Calculated properties

According to HISS, cubic Hf1 Mg6 O8 [#225] has an elastic constant C44 of 129.5 GPa, a Poisson's ratio (Hill average) of 0.211, a longitudinal speed of sound in a polycrystal of 7.614 km/s, a transverse speed of sound in a polycrystal of 4.607 km/s and an elastic Debye temperature of 694.9 K.
At the PET-OMAD-S (machine-learned potential) level, tetragonal Ca1 Mg1 Te2 [#123] shows an elastic constant C44 of 21.57 GPa, a Poisson's ratio (Hill average) of 0.248, a longitudinal speed of sound in a polycrystal of 4.283 km/s, a transverse speed of sound in a polycrystal of 2.479 km/s and an elastic Debye temperature of 267.9 K.
According to PET-OMat-S (machine-learned potential), rhombohedral Hf1 Mo1 Nb2 O6 [#146] (remark: doubtful: it relaxed to a cell whose proportions differ from the given one's by over 8%) has an elastic constant C44 of 73.20 GPa, a Poisson's ratio (Hill average) of 0.434, a longitudinal speed of sound in a polycrystal of 5.307 km/s, a transverse speed of sound in a polycrystal of 1.817 km/s and an elastic Debye temperature of 265.7 K.
At the PET-MAD-S 1.6 (machine-learned potential) level, rhombohedral Cd1 Pb3 S3 Se1 [#160] shows an elastic constant C44 of 31.19 GPa, a Poisson's ratio (Hill average) of 0.335, a longitudinal speed of sound in a polycrystal of 3.439 km/s, a transverse speed of sound in a polycrystal of 1.714 km/s and an elastic Debye temperature of 194.2 K.
At the PET-MAD-S 1.6 (machine-learned potential) level, In2AlAs3 [P-3m1] shows an elastic constant C44 of 35.25 GPa, a Poisson's ratio (Hill average) of 0.299, a longitudinal speed of sound in a polycrystal of 4.250 km/s, a transverse speed of sound in a polycrystal of 2.277 km/s and an elastic Debye temperature of 272.9 K.
According to PET-OMAD-S (machine-learned potential), Rb2CaMgSb2 [P-4m2] has an elastic constant C44 of 8.86 GPa, a Poisson's ratio (Hill average) of 0.259, a longitudinal speed of sound in a polycrystal of 3.111 km/s, a transverse speed of sound in a polycrystal of 1.774 km/s and an elastic Debye temperature of 177.5 K.
According to PET-MAD-S 1.6 (machine-learned potential), hexagonal As1 Ga1 Hf4 N2 [#187] has an elastic constant C44 of 140.2 GPa, a Poisson's ratio (Hill average) of 0.209, a longitudinal speed of sound in a polycrystal of 5.056 km/s, a transverse speed of sound in a polycrystal of 3.066 km/s and an elastic Debye temperature of 405.6 K.
At the r²SCAN level, cubic Cl3 P1 Sr3 [#221] shows an elastic constant C44 of 17.16 GPa, a Poisson's ratio (Hill average) of 0.232, a longitudinal speed of sound in a polycrystal of 4.777 km/s, a transverse speed of sound in a polycrystal of 2.822 km/s and an elastic Debye temperature of 295.4 K.
According to PET-OMat-S (machine-learned potential), CuAu-type copper indium sulfide has an elastic constant C44 of 34.89 GPa, a Poisson's ratio (Hill average) of 0.328, a longitudinal speed of sound in a polycrystal of 4.625 km/s, a transverse speed of sound in a polycrystal of 2.340 km/s and an elastic Debye temperature of 279.8 K. Experimentally, CuInS2 (chalcopyrite, I-42d) has a Debye temperature of 264 K.
At the PET-OMat-S (machine-learned potential) level, Ti3Pt3Ge2Si [P3m1] shows an elastic constant C44 of 52.62 GPa, a Poisson's ratio (Hill average) of 0.334, a longitudinal speed of sound in a polycrystal of 5.022 km/s, a transverse speed of sound in a polycrystal of 2.510 km/s and an elastic Debye temperature of 322.1 K.
At the PET-OMAD-S (machine-learned potential) level, AlB2N2P [I-4m2] shows an elastic constant C44 of 187.1 GPa, a Poisson's ratio (Hill average) of 0.188, a Vickers hardness (empirical estimate) of 24.43 GPa, a longitudinal speed of sound in a polycrystal of 11.50 km/s, a transverse speed of sound in a polycrystal of 7.126 km/s and an elastic Debye temperature of 1111 K.
At the MACE-MPA-0 (machine-learned potential) level, tetragonal Ti1 V1 W1 [#129] shows an elastic constant C44 of 27.44 GPa, a Poisson's ratio (Hill average) of 0.377, a longitudinal speed of sound in a polycrystal of 4.739 km/s, a transverse speed of sound in a polycrystal of 2.108 km/s and an elastic Debye temperature of 283.4 K.
At the SG4 level, PtAlSi [F-43m] shows an elastic constant C44 of 52.94 GPa, a Poisson's ratio (Hill average) of 0.390, a longitudinal speed of sound in a polycrystal of 5.019 km/s, a transverse speed of sound in a polycrystal of 2.135 km/s and an elastic Debye temperature of 284.4 K.
At the PET-MAD-S 1.6 (machine-learned potential) level, tetragonal Ga2 Pt1 Ru1 [#123] shows an elastic constant C44 of 87.41 GPa, a Poisson's ratio (Hill average) of 0.318, a longitudinal speed of sound in a polycrystal of 4.902 km/s, a transverse speed of sound in a polycrystal of 2.535 km/s and an elastic Debye temperature of 350.8 K.
At the PBEsol level, CuHg2GaTe4 [I-4] shows an elastic constant C44 of 26.48 GPa, a Poisson's ratio (Hill average) of 0.326, a longitudinal speed of sound in a polycrystal of 3.214 km/s, a transverse speed of sound in a polycrystal of 1.632 km/s and an elastic Debye temperature of 174.6 K.
According to PET-OMat-S (machine-learned potential), tetragonal Pd1 Sr1 Zn3 [#107] has an elastic constant C44 of 22.01 GPa, a Poisson's ratio (Hill average) of 0.370, a longitudinal speed of sound in a polycrystal of 3.449 km/s, a transverse speed of sound in a polycrystal of 1.568 km/s and an elastic Debye temperature of 191.4 K.
According to PBEsol, SrCaBiSbO6 [R3] has an elastic constant C44 of 51.66 GPa, a highest zone-centre vibration of the computed cell of 650.4 cm⁻¹, a Poisson's ratio (Hill average) of 0.306, a longitudinal speed of sound in a polycrystal of 5.559 km/s, a transverse speed of sound in a polycrystal of 2.941 km/s and an elastic Debye temperature of 402.5 K.
At the LDA level, rhombohedral In2 S2 Se1 [#166] shows an elastic constant C44 of 17.86 GPa, a Poisson's ratio (Hill average) of 0.264 and a hole mass (harmonic mean over directions) of 0.844 m_e.
At the BLYP level, tetragonal C1 Si6 Sn1 [#111] shows an elastic constant C44 of 62.12 GPa, a Poisson's ratio (Hill average) of 0.210, a Vickers hardness (empirical estimate) of 8.377 GPa, a longitudinal speed of sound in a polycrystal of 6.961 km/s, a transverse speed of sound in a polycrystal of 4.215 km/s and an elastic Debye temperature of 511.9 K.
According to PBEsol, tetragonal Ag1 K1 Li1 Te4 V1 [#82] has an elastic constant C44 of 3.18 GPa, a Poisson's ratio (Hill average) of 0.397, a longitudinal speed of sound in a polycrystal of 2.418 km/s, a transverse speed of sound in a polycrystal of 0.999 km/s and an elastic Debye temperature of 106.9 K.
At the PET-OMAD-S (machine-learned potential) level, AlGaAsSb [R3m] shows an elastic constant C44 of 28.83 GPa, a Poisson's ratio (Hill average) of 0.261, a Vickers hardness (empirical estimate) of 4.679 GPa, a longitudinal speed of sound in a polycrystal of 4.515 km/s, a transverse speed of sound in a polycrystal of 2.568 km/s and an elastic Debye temperature of 287.2 K.
At the PET-OMat-S (machine-learned potential) level, trigonal C1 Ge2 N1 Zr4 [#164] shows an elastic constant C44 of 100.8 GPa, a Poisson's ratio (Hill average) of 0.280, a longitudinal speed of sound in a polycrystal of 6.007 km/s, a transverse speed of sound in a polycrystal of 3.320 km/s and an elastic Debye temperature of 434.4 K.
According to PET-OMat-S (machine-learned potential), tetragonal Mn2 Nb1 Sc1 [#123] has an elastic constant C44 of 44.47 GPa, a Poisson's ratio (Hill average) of 0.270, a longitudinal speed of sound in a polycrystal of 5.067 km/s, a transverse speed of sound in a polycrystal of 2.846 km/s and an elastic Debye temperature of 379.5 K.
According to SevenNet-l3i5 (machine-learned potential), trigonal Pt1 Rh2 Ru3 [#156] has an elastic constant C44 of 66.50 GPa, a Poisson's ratio (Hill average) of 0.371, a longitudinal speed of sound in a polycrystal of 5.308 km/s, a transverse speed of sound in a polycrystal of 2.404 km/s and an elastic Debye temperature of 331.9 K.